First-principles data

Q: What does r2SCAN give for Cu2NiF4 [Imma, #74]?
A: The largest spin moment on one atom is 1.720 μB.

Q: What does PET-OMat-S+D3(BJ) (machine-learned potential) give for W2MoS3Se3 [Cm, #8]?
A: The volume is 18.8 Å³/atom.